Simulation summary

In dangling bond (backed by two As and one O) with Si in place of the In near the interface of HfO2 on In-terminated InAs(001), 0.2 Å into InAs from interface 1 (cation-terminated top (001) face of InAs, in contact with HfO₂); HISS (remark: one site in one model; shallow levels aren't counted); stable charge across the gap of InAs 1 e